Relaxed structures from a DFT study of a C vacancy near the interface of SiO2 on the polar faces of 4H-SiC (model 3)

They can include metastable forms and reference structures, such as a clean host or a free molecule. Learned potentials proposed many of the starting structures, and made any amorphous part.

A periodic cell (C90H8O62Si119, charge +1, net moment 1 μB), relaxed in HSE06:
279
Lattice="11.0972 0 0 -0.4268 11.089 0 -0.2774 0.1456 26.3739" pbc="T T T"
C 4.128 4.484 0.616
C 3.287 7.473 0.603
C 8.045 0.777 0.678
C 5.039 1.513 0.709
C 10.143 3.002 0.733
C 7.143 3.754 0.682
C 5.517 9.632 0.696
C 0.05 0.044 0.756
C 1.968 2.171 0.753
C 1.17 5.213 0.764
C 9.309 5.959 0.797
C 6.322 6.7 0.773
C 0.346 8.163 0.801
C 8.524 8.97 0.818
C 2.421 10.401 0.839
Si 3.723 2.74 1.239
Si 9.784 1.253 1.275
Si 6.749 2.015 1.307
Si 0.74 3.487 1.341
Si 8.861 4.232 1.315
Si 5.856 4.97 1.302
Si 2.882 5.732 1.28
Si 8.041 7.197 1.346
Si 5.02 7.927 1.314
Si 4.196 10.872 1.288
Si -0.092 6.448 1.373
Si 2.041 8.649 1.38
Si 10.241 9.437 1.41
Si 7.187 10.171 1.369
Si 1.636 0.533 1.626
C 9.742 1.265 3.202
C 6.741 2.006 3.199
C 3.733 2.75 3.17
C 0.762 3.488 3.234
C 8.872 4.224 3.212
C 5.876 4.964 3.199
C 2.906 5.721 3.203
C 8.029 7.207 3.234
C 5.02 7.921 3.222
C 7.178 10.149 3.243
C 4.177 10.874 3.206
C -0.083 6.452 3.259
C 2.051 8.657 3.27
C 10.188 9.416 3.29
C 1.626 0.534 3.419
Si 6.311 0.281 3.839
Si 8.453 2.496 3.826
Si 5.45 3.238 3.801
Si 2.471 3.99 3.83
Si 7.597 5.464 3.815
Si 6.735 8.421 3.848
Si 3.355 1.038 3.888
Si 0.323 1.784 3.904
Si 10.583 4.727 3.852
Si 4.611 6.19 3.852
Si 1.625 6.936 3.876
Si 9.738 7.688 3.879
Si 3.752 9.156 3.866
Si 0.778 9.877 3.947
Si 8.89 10.642 3.87
C 6.309 0.271 5.733
C 8.449 2.502 5.728
C 5.458 3.22 5.71
C 2.478 3.994 5.737
C 10.598 4.733 5.746
C 7.624 5.466 5.715
C 6.73 8.414 5.745
C 3.34 1.043 5.78
C 0.33 1.783 5.786
C 4.639 6.168 5.799
C 1.631 6.943 5.771
C 9.727 7.687 5.776
C 3.749 9.156 5.764
C 0.768 9.896 5.824
C 8.876 10.639 5.763
Si 6.739 1.99 6.325
Si 8.9 4.231 6.331
Si 5.965 4.902 6.321
Si 1.618 0.551 6.403
Si 9.724 1.275 6.374
Si 3.753 2.775 6.366
Si 0.772 3.507 6.38
Si 2.9 5.708 6.383
Si -0.083 6.459 6.384
Si 8.013 7.191 6.358
Si 5.028 7.924 6.374
Si 2.046 8.666 6.413
Si 10.148 9.41 6.41
Si 7.164 10.136 6.363
Si 4.179 10.884 6.38
C 9.717 1.279 8.249
C 6.715 2.002 8.205
C 8.896 4.253 8.21
C 7.965 7.164 8.246
C 1.609 0.569 8.297
C 3.769 2.824 8.252
C 0.766 3.52 8.272
C 2.859 5.75 8.271
C -0.103 6.484 8.275
C 4.982 7.942 8.261
C 2.022 8.688 8.302
C 10.13 9.415 8.301
C 7.149 10.135 8.253
C 4.155 10.902 8.261
Si 7.184 3.734 8.721
Si 10.986 0.06 8.929
Si 8.015 0.777 8.854
Si 5 1.546 8.869
Si 2.044 2.301 8.925
Si 10.153 2.995 8.868
Si 1.155 5.247 8.922
Si 9.291 5.981 8.876
Si 6.253 6.777 8.928
Si 3.278 7.46 8.936
Si 0.317 8.203 8.949
Si 8.425 8.911 8.923
Si 5.437 9.677 8.89
Si 2.45 10.413 8.919
Si 4.069 4.544 8.969
C 7.115 3.795 10.605
C 7.987 0.784 10.717
C 4.971 1.549 10.743
C 10.128 3.004 10.739
C 10.967 0.077 10.835
C 2.029 2.303 10.825
C 4.105 4.506 10.818
C 1.155 5.257 10.814
C 9.302 6.001 10.752
C 6.295 6.737 10.764
C 3.277 7.447 10.838
C 8.438 8.914 10.827
C 5.425 9.664 10.767
C 2.44 10.42 10.809
C 0.32 8.223 10.864
Si 6.699 2.041 11.242
Si 8.856 4.266 11.273
Si 5.846 5.002 11.297
Si 1.589 0.572 11.438
Si 9.65 1.305 11.42
Si 0.718 3.53 11.411
Si 8.017 7.173 11.444
Si 4.992 7.943 11.404
Si 7.138 10.153 11.382
Si 4.153 10.907 11.391
Si 3.738 2.781 11.486
Si 2.837 5.728 11.504
Si -0.105 6.495 11.467
Si 2.029 8.716 11.499
Si 10.134 9.452 11.515
C 6.701 2.026 13.048
C 8.882 4.272 13.092
C 5.84 5.004 13.103
C 7.125 10.128 13.248
C 1.589 0.61 13.315
C 9.592 1.321 13.338
C 0.687 3.538 13.284
C 5.01 7.899 13.264
C 4.177 10.905 13.268
C 3.779 2.798 13.449
C 2.844 5.698 13.445
C -0.08 6.508 13.381
C 8.011 7.122 13.357
C 2.065 8.746 13.425
C 10.138 9.48 13.468
Si 6.314 0.361 13.752
Si 0.22 1.815 13.834
Si 8.264 2.674 13.828
Si 6.725 8.371 13.837
Si 3.343 1.04 13.921
Si 5.636 3.318 13.87
Si 10.487 4.779 13.876
Si 7.52 5.278 13.863
Si 4.619 6.154 13.864
Si 2.366 3.93 14.042
Si 1.632 7.024 14.045
Si 9.698 7.704 14.012
Si 3.84 9.184 13.963
Si 8.761 10.681 13.989
Si 0.789 10.016 14.067
C 7.151 3.742 15.075
O 6.457 0.604 15.359
O 0.067 1.884 15.441
O 3.402 0.851 15.538
O 10.161 4.841 15.499
O 4.863 5.939 15.464
H 9.677 7.677 15.493
O 6.695 8.269 15.456
O 4.221 9.163 15.584
O 8.443 10.695 15.616
O 2.024 3.646 15.662
O 1.762 7.241 15.672
O 0.991 10.268 15.705
H 7.158 3.73 16.159
Si 7.099 11.129 16.437
Si 0.986 2.663 16.512
Si 5.54 8.76 16.481
Si 2.374 0.184 16.597
Si 10.486 4.904 17.087
Si 4.705 6.054 17.064
Si 1.852 6.775 17.224
O 6.28 9.977 17.248
O 1.679 1.467 17.325
O 7.905 1.215 17.452
O -0.026 3.45 17.491
O 0.574 5.888 17.451
O 3.166 5.887 17.456
O 5.203 7.544 17.485
O 5.498 4.87 17.795
O 2.692 10.546 17.813
O 9.315 5.516 18.022
O 1.821 7.845 18.43
Si 7.605 1.671 18.953
O 7.036 3.181 18.991
Si 5.726 4.104 19.2
O 10.512 7.648 19.435
Si 2.575 10.538 19.43
Si 9.617 6.281 19.45
O 4.47 3.177 19.624
O 6.535 0.685 19.675
Si 0.911 8.219 19.733
O 8.999 1.598 19.77
O 1.159 9.828 19.845
O 3.832 9.625 19.91
O 8.17 6.702 20.005
O 3.064 0.946 20.061
O 5.994 5.218 20.334
O 10.396 5.177 20.359
O 5.864 7.866 20.51
Si 3.851 2.185 20.757
Si 6.77 6.559 20.784
Si 4.773 8.942 21.033
O 1.361 7.624 21.182
Si 6.285 0.604 21.286
Si 9.065 1.669 21.377
O 5.035 1.546 21.66
O 5.587 10.164 21.736
O 2.935 3.058 21.754
O 9.452 3.157 21.816
Si 10.36 4.482 21.815
O 10.124 0.629 22
O 7.611 1.232 21.968
O 3.808 8.151 22.049
O 2.81 5.708 22.102
Si 2.477 7.282 22.304
O 0.708 4.157 22.428
O 7.112 6.388 22.361
Si 2.306 4.261 22.62
O 9.63 5.521 22.791
O 8.776 9.614 23.277
Si 8.247 5.984 23.426
Si 9.515 11.045 23.447
O 2.038 7.589 23.874
O -0.114 11.035 24.122
O 2.706 4.191 24.207
O 8.672 7.257 24.309
Si 8.085 8.725 24.435
O 9.032 0.803 24.471
O 7.737 4.918 24.499
O 6.479 8.623 24.549
O 5.268 4.088 24.632
O 7.166 2.423 24.678
O 3.982 9.093 24.709
O 5.959 11.1 24.695
O 4.096 6.388 24.781
Si 3.916 4.805 25.113
Si 3.188 7.715 25.059
Si 7.603 0.981 25.196
Si 6.756 3.864 25.199
Si 5.402 9.664 25.21
Si 0.836 0.388 25.571
O 1.379 1.957 25.73
O 8.575 9.401 25.812
O 1.754 10.544 25.808
H 4.766 1.639 25.985
H 9.904 3.169 26.01
H 0.848 5.356 26.039
H 9.065 6.129 26.082
H 6.058 6.852 26.053
H 0.069 8.321 26.078

A periodic cell (C90H8O62Si119), relaxed in HSE06:
279
Lattice="11.0972 0 0 -0.4268 11.089 0 -0.2774 0.1456 26.3739" pbc="T T T"
C 4.136 4.475 0.618
C 3.294 7.463 0.61
C 8.053 0.765 0.676
C 5.046 1.502 0.708
C 1.976 2.16 0.75
C 10.155 2.991 0.729
C 7.152 3.744 0.68
C 5.524 9.619 0.702
C 0.058 0.033 0.755
C 1.182 5.205 0.771
C 9.32 5.949 0.795
C 6.33 6.689 0.775
C 0.354 8.154 0.803
C 8.534 8.96 0.816
C 2.428 10.39 0.838
Si 3.73 2.728 1.243
Si 9.793 1.243 1.279
Si 6.757 2.003 1.309
Si 0.751 3.476 1.345
Si 8.872 4.221 1.315
Si 5.866 4.96 1.311
Si 2.894 5.722 1.297
Si 8.05 7.186 1.35
Si 5.029 7.912 1.33
Si 4.202 10.862 1.294
Si -0.083 6.439 1.381
Si 2.048 8.639 1.389
Si 10.249 9.425 1.417
Si 7.197 10.159 1.374
Si 1.645 0.524 1.628
C 9.752 1.253 3.199
C 6.752 1.991 3.191
C 3.741 2.74 3.165
C 0.775 3.478 3.233
C 8.885 4.211 3.204
C 5.888 4.95 3.199
C 2.922 5.712 3.216
C 8.037 7.197 3.23
C 5.027 7.904 3.234
C 7.187 10.135 3.242
C 4.182 10.863 3.206
C -0.074 6.444 3.262
C 2.058 8.648 3.273
C 10.195 9.405 3.292
C 1.635 0.524 3.419
Si 6.319 0.267 3.84
Si 8.462 2.486 3.826
Si 5.462 3.222 3.804
Si 2.484 3.982 3.839
Si 7.61 5.45 3.819
Si 3.364 1.033 3.895
Si 0.332 1.776 3.908
Si 10.595 4.717 3.853
Si 4.633 6.166 3.891
Si 1.636 6.926 3.887
Si 9.741 7.676 3.888
Si 6.742 8.406 3.858
Si 3.76 9.143 3.877
Si 8.896 10.632 3.874
Si 0.784 9.87 3.954
C 6.315 0.248 5.725
C 8.458 2.49 5.721
C 5.474 3.189 5.683
C 2.492 3.99 5.74
C 10.619 4.726 5.739
C 7.65 5.448 5.693
C 6.733 8.398 5.749
C 3.347 1.042 5.785
C 0.338 1.779 5.785
C 4.676 6.13 5.843
C 1.641 6.939 5.777
C 9.725 7.678 5.782
C 3.753 9.145 5.769
C 0.768 9.894 5.827
C 8.878 10.63 5.763
Si 6.744 1.965 6.319
Si 8.923 4.224 6.325
Si 1.626 0.551 6.408
Si 9.73 1.268 6.374
Si 3.779 2.782 6.375
Si 0.788 3.504 6.383
Si 6.047 4.815 6.414
Si 2.918 5.704 6.404
Si -0.079 6.454 6.39
Si 8.003 7.162 6.371
Si 5.032 7.905 6.399
Si 2.047 8.663 6.419
Si 10.146 9.4 6.415
Si 7.166 10.118 6.367
Si 4.183 10.878 6.384
C 9.722 1.274 8.245
C 6.732 1.97 8.193
C 8.922 4.237 8.199
C 1.615 0.589 8.299
C 3.811 2.887 8.26
C 0.777 3.525 8.272
C 2.833 5.773 8.284
C -0.121 6.486 8.277
C 7.903 7.12 8.257
C 4.957 7.974 8.277
C 2.002 8.707 8.305
C 10.111 9.408 8.303
C 7.145 10.123 8.254
C 4.151 10.92 8.263
Si 7.156 3.754 8.596
Si 8.016 0.768 8.846
Si 10.985 0.062 8.925
Si 5.009 1.571 8.858
Si 2.075 2.334 8.92
Si 10.161 2.995 8.859
Si 1.15 5.257 8.921
Si 9.265 5.972 8.866
Si 3.257 7.483 8.935
Si 0.302 8.206 8.946
Si 8.394 8.879 8.919
Si 5.426 9.684 8.891
Si 2.447 10.429 8.917
Si 4.161 4.677 8.983
Si 6.12 6.687 8.953
C 7.089 3.822 10.546
C 7.981 0.794 10.711
C 4.962 1.565 10.737
C 10.121 3.013 10.732
C 9.287 6.013 10.747
C 10.963 0.085 10.832
C 2.025 2.317 10.824
C 4.087 4.529 10.842
C 1.142 5.269 10.817
C 6.278 6.765 10.797
C 3.265 7.463 10.844
C 8.427 8.922 10.827
C 5.415 9.681 10.771
C 2.433 10.432 10.81
C 0.31 8.232 10.864
Si 6.692 2.069 11.21
Si 8.832 4.276 11.242
Si 5.833 5.022 11.293
Si 1.584 0.586 11.43
Si 9.643 1.315 11.408
Si 0.709 3.541 11.403
Si 7.996 7.185 11.44
Si 4.983 7.961 11.412
Si 7.129 10.165 11.374
Si 4.146 10.925 11.385
Si 3.732 2.805 11.477
Si 2.825 5.74 11.506
Si -0.121 6.504 11.459
Si 2.019 8.728 11.496
Si 10.122 9.46 11.506
C 6.694 2.044 13.027
C 8.869 4.282 13.073
C 5.834 5.013 13.107
C 7.117 10.141 13.245
C 1.581 0.622 13.312
C 9.585 1.331 13.33
C 0.679 3.548 13.281
C 4.996 7.915 13.276
C 4.168 10.92 13.268
C -0.091 6.519 13.378
C 8.004 7.134 13.362
C 2.053 8.759 13.429
C 3.772 2.81 13.452
C 2.833 5.712 13.455
C 10.127 9.491 13.464
Si 6.308 0.379 13.735
Si 0.211 1.825 13.825
Si 8.257 2.685 13.81
Si 6.715 8.384 13.834
Si 3.335 1.054 13.917
Si 5.631 3.328 13.864
Si 10.474 4.789 13.86
Si 7.513 5.287 13.856
Si 4.612 6.166 13.861
Si 2.358 3.942 14.038
Si 1.62 7.035 14.043
Si 9.688 7.716 14.009
Si 3.829 9.2 13.964
Si 8.753 10.693 13.979
Si 0.777 10.028 14.06
C 7.152 3.744 15.068
O 6.451 0.626 15.347
O 0.059 1.888 15.436
O 3.39 0.861 15.539
O 10.156 4.853 15.491
O 4.858 5.955 15.467
H 9.677 7.693 15.491
O 6.687 8.291 15.458
O 4.204 9.182 15.592
O 8.435 10.71 15.612
O 2.013 3.657 15.664
O 1.741 7.251 15.677
O 0.974 10.279 15.705
H 7.166 3.728 16.152
Si 7.089 11.146 16.422
Si 0.975 2.67 16.504
Si 5.529 8.779 16.476
Si 2.359 0.194 16.59
Si 10.48 4.91 17.075
Si 4.701 6.073 17.061
Si 1.842 6.78 17.222
O 6.267 10.001 17.243
O 1.666 1.475 17.326
O 7.897 1.228 17.447
O -0.042 3.454 17.485
O 0.571 5.884 17.465
O 3.163 5.904 17.461
O 5.198 7.562 17.487
O 5.492 4.889 17.8
O 2.673 10.553 17.812
O 9.31 5.525 18.016
O 1.81 7.848 18.435
Si 7.601 1.68 18.947
O 7.034 3.191 18.995
Si 5.721 4.113 19.196
Si 9.615 6.279 19.446
O 10.506 7.65 19.448
Si 2.569 10.541 19.426
O 4.468 3.18 19.618
O 6.53 0.696 19.672
Si 0.907 8.219 19.739
O 8.995 1.599 19.767
O 3.83 9.629 19.903
O 1.157 9.828 19.857
O 8.167 6.695 20.007
O 3.061 0.947 20.063
O 5.986 5.22 20.339
O 10.395 5.17 20.35
O 5.864 7.869 20.512
Si 3.849 2.189 20.753
Si 6.767 6.559 20.787
Si 4.77 8.946 21.027
O 1.358 7.623 21.189
Si 6.283 0.611 21.281
Si 9.066 1.664 21.374
O 5.032 1.552 21.658
O 2.933 3.064 21.748
O 5.585 10.17 21.727
O 9.466 3.148 21.815
Si 10.363 4.48 21.809
O 10.119 0.616 21.995
O 7.609 1.236 21.964
O 3.804 8.159 22.044
O 2.816 5.712 22.102
Si 2.478 7.285 22.31
O 0.712 4.167 22.426
O 7.108 6.385 22.363
Si 2.311 4.266 22.622
O 9.626 5.519 22.777
O 8.781 9.602 23.276
Si 8.245 5.976 23.425
Si 9.516 11.036 23.448
O 2.043 7.588 23.879
O -0.113 11.031 24.12
O 2.713 4.187 24.205
O 8.674 7.247 24.305
Si 8.089 8.716 24.437
O 9.029 0.798 24.461
O 7.743 4.899 24.488
O 6.484 8.612 24.547
O 5.274 4.087 24.628
O 7.159 2.409 24.675
O 3.989 9.082 24.711
O 5.963 11.086 24.696
O 4.095 6.381 24.779
Si 3.922 4.799 25.121
Si 3.193 7.708 25.072
Si 7.604 0.97 25.2
Si 6.76 3.853 25.203
Si 5.407 9.651 25.22
Si 0.84 0.377 25.575
O 1.385 1.945 25.725
O 8.581 9.393 25.809
O 1.759 10.532 25.805
H 4.77 1.626 25.984
H 9.92 3.154 26.006
H 0.866 5.352 26.047
H 9.08 6.121 26.08
H 6.061 6.844 26.054
H 0.078 8.313 26.081

A periodic cell (C90H8O62Si119, net moment 2 μB), relaxed in HSE06:
279
Lattice="11.0972 0 0 -0.4268 11.089 0 -0.2774 0.1456 26.3739" pbc="T T T"
C 4.132 4.479 0.621
C 3.289 7.467 0.609
C 8.045 0.773 0.683
C 5.04 1.508 0.713
C 10.144 3 0.739
C 7.146 3.75 0.688
C 5.519 9.624 0.701
C 0.049 0.041 0.756
C 1.969 2.167 0.755
C 1.175 5.208 0.769
C 9.312 5.955 0.801
C 6.325 6.694 0.779
C 0.348 8.159 0.803
C 8.526 8.965 0.822
C 2.422 10.396 0.839
Si 3.725 2.734 1.249
Si 9.784 1.251 1.284
Si 6.749 2.011 1.319
Si 0.742 3.483 1.349
Si 8.862 4.229 1.328
Si 5.86 4.965 1.317
Si 2.887 5.726 1.294
Si 5.024 7.918 1.328
Si 4.197 10.867 1.294
Si -0.089 6.443 1.38
Si 8.044 7.191 1.358
Si 2.042 8.644 1.387
Si 10.243 9.433 1.416
Si 7.19 10.166 1.378
Si 1.637 0.529 1.629
C 9.743 1.262 3.205
C 6.74 2.003 3.205
C 3.734 2.744 3.173
C 0.764 3.483 3.237
C 8.871 4.222 3.22
C 5.879 4.958 3.208
C 2.914 5.714 3.211
C 8.033 7.203 3.239
C 5.024 7.911 3.231
C 7.181 10.145 3.246
C 4.179 10.867 3.206
C -0.078 6.447 3.261
C 2.055 8.65 3.271
C 10.192 9.413 3.29
C 1.626 0.528 3.418
Si 6.313 0.278 3.847
Si 8.452 2.495 3.837
Si 5.449 3.236 3.824
Si 2.473 3.984 3.841
Si 7.595 5.461 3.84
Si 3.357 1.03 3.891
Si 0.324 1.779 3.911
Si 10.584 4.723 3.861
Si 4.621 6.178 3.882
Si 1.632 6.928 3.885
Si 9.744 7.684 3.884
Si 6.739 8.416 3.86
Si 3.758 9.147 3.875
Si 8.893 10.639 3.877
Si 0.782 9.871 3.951
C 6.31 0.267 5.734
C 8.445 2.503 5.732
C 5.452 3.219 5.718
C 2.477 3.984 5.741
C 10.599 4.73 5.749
C 7.621 5.469 5.729
C 6.737 8.413 5.75
C 3.338 1.027 5.774
C 0.33 1.777 5.787
C 4.651 6.155 5.823
C 1.641 6.934 5.774
C 9.741 7.688 5.771
C 3.757 9.146 5.765
C 0.775 9.888 5.822
C 8.879 10.637 5.766
Si 6.729 1.991 6.335
Si 8.894 4.238 6.342
Si 1.617 0.542 6.406
Si 9.72 1.277 6.379
Si 3.747 2.756 6.371
Si 0.77 3.504 6.387
Si 5.979 4.885 6.434
Si 2.913 5.696 6.398
Si -0.075 6.456 6.388
Si 8.029 7.197 6.368
Si 5.037 7.912 6.392
Si 2.055 8.655 6.417
Si 10.156 9.409 6.414
Si 7.166 10.136 6.371
Si 4.18 10.875 6.383
C 9.707 1.288 8.25
C 6.696 2.019 8.207
C 3.7 2.748 8.246
C 8.863 4.271 8.213
C 8.042 7.239 8.245
C 1.594 0.549 8.297
C 0.749 3.516 8.274
C 2.879 5.722 8.278
C -0.086 6.481 8.275
C 5.007 7.941 8.269
C 2.038 8.671 8.303
C 10.151 9.432 8.301
C 7.154 10.15 8.255
C 4.155 10.889 8.261
Si 7.074 3.823 8.668
Si 7.997 0.801 8.849
Si 10.981 0.066 8.926
Si 4.984 1.535 8.858
Si 2.015 2.275 8.919
Si 10.123 3.013 8.863
Si 4.089 4.447 8.934
Si 1.17 5.24 8.918
Si 9.299 5.997 8.866
Si 6.344 6.772 8.886
Si 3.308 7.436 8.932
Si 0.328 8.203 8.944
Si 8.451 8.94 8.918
Si 5.442 9.668 8.887
Si 2.45 10.402 8.916
C 7.096 3.812 10.585
C 7.98 0.795 10.714
C 4.962 1.549 10.736
C 10.117 3.012 10.735
C 9.301 6.011 10.746
C 10.963 0.083 10.835
C 2.017 2.299 10.823
C 4.098 4.497 10.808
C 1.151 5.257 10.812
C 6.303 6.749 10.754
C 3.283 7.443 10.836
C 8.442 8.928 10.827
C 5.426 9.67 10.766
C 2.438 10.418 10.808
C 0.322 8.226 10.862
Si 6.689 2.06 11.22
Si 8.838 4.276 11.251
Si 5.836 5.016 11.274
Si 1.586 0.572 11.434
Si 9.642 1.314 11.411
Si 0.709 3.531 11.402
Si 8.011 7.183 11.431
Si 5.004 7.944 11.39
Si 7.138 10.162 11.373
Si 4.152 10.91 11.383
Si 3.73 2.785 11.474
Si 2.839 5.718 11.487
Si -0.108 6.497 11.457
Si 2.033 8.712 11.49
Si 10.134 9.456 11.509
C 6.693 2.036 13.034
C 8.873 4.281 13.079
C 5.832 5.013 13.091
C 7.122 10.136 13.244
C 1.586 0.611 13.315
C 9.586 1.327 13.333
C 0.681 3.541 13.28
C 5.008 7.905 13.259
C 4.174 10.909 13.265
C 3.773 2.8 13.446
C 2.84 5.7 13.44
C -0.084 6.511 13.376
C 8.01 7.13 13.352
C 2.064 8.747 13.423
C 10.136 9.485 13.467
Si 6.311 0.371 13.739
Si 0.215 1.817 13.826
Si 8.256 2.683 13.813
Si 7.512 5.287 13.846
Si 6.723 8.377 13.827
Si 3.34 1.043 13.914
Si 5.629 3.328 13.854
Si 10.479 4.782 13.862
Si 4.615 6.16 13.851
Si 2.363 3.934 14.031
Si 1.629 7.023 14.034
Si 9.695 7.708 14.005
Si 3.839 9.187 13.954
Si 8.758 10.687 13.98
Si 0.787 10.017 14.06
C 7.144 3.75 15.062
O 6.454 0.615 15.351
O 0.066 1.882 15.437
O 3.4 0.854 15.536
O 10.163 4.846 15.494
O 4.855 5.949 15.459
H 9.679 7.679 15.487
O 6.694 8.278 15.451
O 4.214 9.166 15.582
O 8.441 10.701 15.613
O 2.021 3.65 15.659
O 1.755 7.237 15.669
O 0.989 10.267 15.705
H 7.151 3.739 16.146
Si 7.094 11.135 16.424
Si 0.985 2.664 16.502
Si 5.537 8.766 16.47
Si 2.371 0.187 16.588
Si 10.488 4.904 17.077
Si 4.703 6.062 17.054
Si 1.849 6.774 17.217
O 6.274 9.985 17.241
O 1.677 1.469 17.322
O 7.9 1.216 17.45
O -0.027 3.45 17.486
O 0.573 5.886 17.462
O 3.166 5.894 17.461
O 5.205 7.55 17.481
O 5.494 4.877 17.791
O 2.687 10.55 17.811
O 9.317 5.513 18.02
O 1.817 7.846 18.427
Si 7.601 1.673 18.947
O 7.032 3.183 18.992
Si 5.722 4.108 19.192
Si 9.621 6.275 19.447
O 10.512 7.646 19.443
Si 2.575 10.538 19.425
O 4.468 3.179 19.619
O 6.531 0.689 19.674
Si 0.913 8.216 19.732
O 8.995 1.598 19.769
O 1.161 9.826 19.849
O 3.832 9.625 19.907
O 8.174 6.692 20.008
O 3.063 0.944 20.062
O 5.989 5.219 20.329
O 10.402 5.171 20.356
O 5.871 7.868 20.513
Si 3.849 2.187 20.753
Si 6.771 6.555 20.784
Si 4.775 8.943 21.03
O 1.366 7.622 21.182
Si 6.282 0.608 21.284
Si 9.063 1.667 21.376
O 5.031 1.55 21.659
O 2.932 3.061 21.749
O 5.586 10.167 21.732
O 9.46 3.152 21.816
Si 10.364 4.48 21.814
O 10.116 0.62 22
O 7.607 1.238 21.967
O 3.811 8.151 22.046
O 2.814 5.708 22.103
Si 2.48 7.282 22.308
O 0.711 4.161 22.433
O 7.11 6.376 22.361
Si 2.31 4.262 22.624
O 9.629 5.521 22.782
O 8.775 9.608 23.28
Si 8.246 5.976 23.427
Si 9.51 11.041 23.453
O 2.041 7.59 23.875
O -0.118 11.038 24.123
O 2.714 4.186 24.207
O 8.668 7.251 24.305
Si 8.082 8.719 24.439
O 9.024 0.802 24.468
O 7.746 4.901 24.495
O 6.476 8.616 24.547
O 5.275 4.096 24.632
O 7.155 2.415 24.681
O 3.983 9.088 24.711
O 5.96 11.091 24.698
O 4.092 6.384 24.78
Si 3.921 4.803 25.124
Si 3.188 7.712 25.07
Si 7.598 0.976 25.206
Si 6.759 3.859 25.209
Si 5.402 9.656 25.22
Si 0.834 0.386 25.577
O 1.379 1.954 25.729
O 8.571 9.395 25.813
O 1.753 10.54 25.806
H 4.767 1.636 25.989
H 9.903 3.168 26.016
H 0.858 5.351 26.045
H 9.067 6.122 26.086
H 6.06 6.844 26.059
H 0.072 8.317 26.08
